Calculated properties

* diamond cubic Si (space group Fd-3m), Te on Si's site, neutral: r²SCAN (remark: rough, as its electronic state depends on the k-points) displacement of Te from the lattice site 0.04 Å